First-principles data

formula	space group	case	functional	remark	result
InAlN2	P3m1, trigonal	(11-20)-oriented surface, 9.9 Å film	HSE06@PBE	-	conduction band minimum below the vacuum level 4.00 eV
CoSbS	P213, cubic	chlorine at the sulfur position (Cl_{S}), 1 in 8	rSCAN	doubtful: it includes the strain energy of another functional's geometry	substitutional energy 0.99 eV